Computed values

rhombohedral Au₂InAl₃ (R3̄m, No. 166) | r²SCAN | volume: 19.4 A^3/atom